DFT results

- molybdenum vanadium tantalum carbide MoV$_2$TaC$_4$ (space group R3m): optB88-vdW (remark: doubtful: it includes the strain energy of another functional's geometry) E$_{form}$ -0.4 eV atom⁻¹
- titanium molybdenum ruthenium nitride TiMo$_2$RuN$_2$ (space group Imm2): r2SCAN E$_{form}$ -0.5 eV atom⁻¹
- TiW2MoS2Se6 (space group Pmm2): rVV10 E$_{form}$ -0.7 eV atom⁻¹
- intermetallic Co$_4$Ni$_2$AlIn$_5$ (space group I4/mmm): MACE-MPA-0 (machine-learned potential) E$_{form}$ 0.0 eV atom⁻¹
- intermetallic VNi$_2$Ag (space group P4/mmm): MACE-MPA-0 (machine-learned potential) E$_{form}$ 0.0 eV atom⁻¹
- zinc tin antimonide Zn$_4$SnSb (space group P4/mmm): PBEsol E$_{form}$ 0.1 eV atom⁻¹
- sodium magnesium bismuth oxide Na$_3$Mg$_2$BiO$_6$ (space group C2/m): PBEsol E$_{form}$ -1.9 eV atom⁻¹
- strontium zinc germanide Sr$_2$ZnGe$_3$ (space group Cm): PET-OMat-S (machine-learned potential) E$_{form}$ -0.4 eV atom⁻¹
- lead cadmium sulfide Pb$_4$CdS$_5$ (space group R$\bar{3}$m): HSE06 E$_{form}$ -0.6 eV atom⁻¹
- Cu$_2$NiGeS$_4$ (space group I$\bar{4}$): RPA@r2SCAN E$_{form}$ -0.4 eV atom⁻¹
- PbSiC (space group P-3m1): PBEsol E$_{form}$ 0.8 eV atom⁻¹
- titanium tantalum molybdenum carbide Ti$_2$TaMoC$_4$ (space group P2/m): PET-OMat-S (machine-learned potential) E$_{form}$ -0.7 eV atom⁻¹
- lithium vanadium telluride LiVTe$_2$ (space group P6$_3$/mmc): HSE06 E$_{form}$ -0.6 eV atom⁻¹
- copper cadmium gallium sulfide CuCd$_2$GaS$_4$ (space group I$\bar{4}$): PET-OMAD-S (machine-learned potential) E$_{form}$ -0.6 eV atom⁻¹
- manganese silicide MnSi$_2$ (space group I4/mcm): r2SCAN+rVV10 E$_{form}$ -0.1 eV atom⁻¹
- Ga$_7$P$_5$Sb$_2$ (space group R3m): r2SCAN+SOC (remark: doubtful: it includes the strain energy of another functional's geometry) E$_{form}$ -0.4 eV atom⁻¹
- RbMg$_4$P$_2$Bi (space group R$\bar{3}$m): PET-MAD-S 1.6 (machine-learned potential) E$_{form}$ -0.6 eV atom⁻¹
- intermetallic CoNi$_2$Ga (space group P4/mmm): mBEEF E$_{form}$ -0.3 eV atom⁻¹
- Au$_2$Zn$_4$GeSi (space group P$\bar{6}$m2): SOGGA E$_{form}$ 0.1 eV atom⁻¹
- Tl2H2I3Br (space group Fmm2): BLYP (remark: doubtful: it includes the strain energy of another functional's geometry) E$_{form}$ -0.4 eV atom⁻¹
- Al$_4$BNPAs$_3$ (space group Cm): r2SCAN+SOC E$_{form}$ -0.3 eV atom⁻¹
- MgZn$_3$TeSe$_3$ (space group Pm): PET-MAD-S 1.6 (machine-learned potential) E$_{form}$ -0.9 eV atom⁻¹
- Y$_{10}$BC (space group C2/m): r2SCAN E$_{form}$ -0.1 eV atom⁻¹
- CsKGaInCl6 (space group R3): PET-MAD-S 1.6 (machine-learned potential) E$_{form}$ -1.7 eV atom⁻¹
- zirconium titanium nitride ZrTi$_5$N$_6$ (space group P$\bar{3}$m1): rVV10 (remark: doubtful: it includes the strain energy of another functional's geometry) E$_{form}$ -1.7 eV atom⁻¹
- cesium potassium iodide CsK$_2$I$_3$ (space group P$\bar{3}$m1): PET-OMat-S (machine-learned potential) E$_{form}$ -1.6 eV atom⁻¹
- Cd$_2$GeSe$_4$ (space group I$\bar{4}$2m): LDA E$_{form}$ -0.4 eV atom⁻¹
- strontium zinc copper oxide Sr$_4$ZnCuO$_6$ (space group C2/m): AM05 (remark: doubtful: it includes the strain energy of another functional's geometry) E$_{form}$ -2.2 eV atom⁻¹
- lead niobium oxide Pb$_2$Nb$_2$O$_7$ (space group Cmc2$_1$): BEEF-vdW (remark: doubtful: it includes the strain energy of another functional's geometry) E$_{form}$ -2.2 eV atom⁻¹
- Nb2NiSi2 (space group Immm): SevenNet-0 (machine-learned potential) E$_{form}$ -0.7 eV atom⁻¹
- TaS$_2$IBr (space group P$\bar{1}$): MACE-MPA-0+D3(BJ) (machine-learned potential) E$_{form}$ -0.9 eV atom⁻¹
- FeGeO$_3$ (space group Pmma): rVV10 E$_{form}$ -1.4 eV atom⁻¹